## Sn3SrS4 in No. 8, H at an interstitial site (H_i)
the study of a defect in HSE06 (on r2SCAN's structures) results
EC − ED (HSE06): 0.35 eV
HSE06 defect acceptor level above the VBM: 1.25 eV
distance of the deepest charge transition level from the closer band edge, calculated with HSE06: 0.35 eV

## K3AsSe4 in R3c, interstitial H
the study of a defect in HSE06 (on r2SCAN+rVV10's structures) results
EC − ED (HSE06): 0.75 eV
HSE06 defect acceptor level above the VBM: 1.32 eV
distance of the deepest charge transition level from the closer band edge, calculated with HSE06: 0.75 eV